HSE06 with spin-orbit coupling run on NbNiTl (space group F-43m) finished: HSE06 band gap including spin–orbit coupling = 0.17 eV, signed inversion gap at the HSE06 level (positive if normal, negative if inverted) = -0.17 eV
HSE06 with spin-orbit coupling run on rutile PtO2 (space group P42/mnm, #136) finished: HSE06 band gap including spin–orbit coupling = 0.71 eV, signed inversion gap at the HSE06 level (positive if normal, negative if inverted) = 0.71 eV, topologically nontrivial band gap calculated with HSE06 = 0.00 eV
HSE06 with spin-orbit coupling run on Ba1 Na2 Pb1 (space group F-43m, #216) finished: HSE06 band gap including spin–orbit coupling = 0.00 eV, signed inversion gap at the HSE06 level (positive if normal, negative if inverted) = -0.21 eV
HSE06 with spin-orbit coupling run on Po2 Th1 (space group Pnma, #62) finished: HSE06 band gap including spin–orbit coupling = 0.00 eV, signed inversion gap at the HSE06 level (positive if normal, negative if inverted) = 0.58 eV, topologically nontrivial band gap calculated with HSE06 = 0.00 eV
HSE06 with spin-orbit coupling run on Mg1 Sn1 Te2 (space group P4/mmm, #123) finished: HSE06 band gap including spin–orbit coupling = 0.00 eV, signed inversion gap at the HSE06 level (positive if normal, negative if inverted) = -0.39 eV
HSE06 with spin-orbit coupling run on Au1 K1 Po1 (space group Pmma, #51) finished: HSE06 band gap including spin–orbit coupling = 0.74 eV, signed inversion gap at the HSE06 level (positive if normal, negative if inverted) = 0.94 eV, topologically nontrivial band gap calculated with HSE06 = 0.00 eV
HSE06 with spin-orbit coupling run on Mg3 O1 Pb1 (space group Pm-3m, #221) finished: HSE06 band gap including spin–orbit coupling = 0.00 eV, signed inversion gap at the HSE06 level (positive if normal, negative if inverted) = -0.75 eV
HSE06 with spin-orbit coupling run on Ag1 Na1 Pt1 (space group F-43m, #216) finished: HSE06 band gap including spin–orbit coupling = 0.00 eV, signed inversion gap at the HSE06 level (positive if normal, negative if inverted) = 0.38 eV, topologically nontrivial band gap calculated with HSE06 = 0.00 eV
HSE06 with spin-orbit coupling run on Li2BaPb (space group F-43m) finished: HSE06 band gap including spin–orbit coupling = 0.14 eV, signed inversion gap at the HSE06 level (positive if normal, negative if inverted) = 0.50 eV, topologically nontrivial band gap calculated with HSE06 = 0.00 eV
HSE06 with spin-orbit coupling run on Bi2 I2 Mg1 (space group R-3m, #166) finished: HSE06 band gap including spin–orbit coupling = 0.49 eV, topologically nontrivial band gap calculated with HSE06 = 0.49 eV